First-principles data

DFT (r2SCAN) run on HfSc5 [#38] finished: N(EF) including spin-orbit coupling = 1.10 per eV per atom, SOC-corrected cohesive energy = 4.32 eV/atom
DFT (r2SCAN) run on Cu4Mo [#139] finished: ρλ product along the least favorable axis = 16.7 ×10⁻¹⁶ Ω m²
DFT (r2SCAN) run on GaFeNb4 [#124] finished: electric field gradient Vzz at Ga = 5.11 ×10²¹ V/m², gallium electric field gradient (EFG) asymmetry parameter = 0.00, magnitude of the Ga quadrupole coupling constant = 21.1 MHz, highest zero-field quadrupole resonance frequency of the Ga nuclei = 10.6 MHz
DFT (r2SCAN) run on Ru3FeV4 [#47] finished: atomic volume = 13 Å3/atom
DFT (r2SCAN) run on Pt4Ni2Mo3 [#12] finished: reflectivity (450 nm) = 64 %, reflectivity (550 nm) = 65 %, reflectivity (633 nm) = 64 %, reflectivity (650 nm) = 64 %
DFT (r2SCAN) run on Ni8Bi8SI [P4] finished: ρλ product along the least favorable axis = 71.7 ×10⁻¹⁶ Ω m²
DFT (r2SCAN) run on Sn7Fe2Ba3 [#65] finished: mean net atomic charge of Ba from Bader analysis = 1.19 e, mean net atomic charge of Fe from Bader analysis = -0.01 e, mean net atomic charge of Sn from Bader analysis = -0.51 e
DFT (r2SCAN) run on Zn2Pd4ZrMg [#123] finished: density of electronic states at εF = 0.43 per eV per atom
r2SCAN+rVV10 run on Tl2In2Se3 [C2/m] finished: electric field gradient Vzz at In = -10.6 ×10²¹ V/m², indium electric field gradient (EFG) asymmetry parameter = 0.05, magnitude of the In quadrupole coupling constant = 198 MHz, highest zero-field quadrupole resonance frequency of the In nuclei = 33.0 MHz
DFT (r2SCAN) run on CuAc2SbS5 [#36] finished: electric field gradient Vzz at Cu = 2.51 ×10²¹ V/m², copper electric field gradient (EFG) asymmetry parameter = 0.11, magnitude of the Cu quadrupole coupling constant = 13.3 MHz, highest zero-field quadrupole resonance frequency of the Cu nuclei = 6.68 MHz, electric field gradient Vzz at Sb = -12.7 ×10²¹ V/m², antimony electric field gradient (EFG) asymmetry parameter = 0.28
DFT (r2SCAN) run on TaPtCu [Imm2] finished: magnitude of the Cu quadrupole coupling constant = 6.00 MHz, highest zero-field quadrupole resonance frequency of the Cu nuclei = 3.19 MHz
r2SCAN with spin–orbit coupling run on Sr3H5Br [#63] finished: spin-orbit-induced spin splitting in the valence band = 0.00 meV, linear-in-k valence-band spin-splitting parameter = 0.00 eV Å, spin-splitting energy ΔE (CB) = 0.00 meV, spin-splitting strength α in the conduction band = 0.00 eV Å
r2SCAN+U run on UNpO4 [R-3m] finished: E_VBM − E_VBM(opposite spin) = 2.46 eV, energy of the other spin channel's band edge above the conduction band minimum = 0.88 eV
DFT (r2SCAN) run on HfRhZnAl [F-43m] finished: atomic volume = 16 Å3/atom
DFT (r2SCAN) run on Ag5IrCa6 [#65] finished: optical absorption per unit volume of a small spherical particle in water between 400 and 700 nm = 38 μm²/μm³, optical absorption per unit volume of a small spherical particle in water between 700 and 1350 nm = 5.7 μm²/μm³
DFT (r2SCAN) run on InCo2Sc2 [#65] finished: plasma frequency ωp = 4.13 eV, RMS Fermi velocity = 5.39 ×10⁵ m/s, ρλ = 16.5 ×10⁻¹⁶ Ω m², lowest Drude plasma frequency = 2.67 eV, maximum plasma energy ħω_p = 4.81 eV, ρ0λ along the best axis = 13.0 ×10⁻¹⁶ Ω m²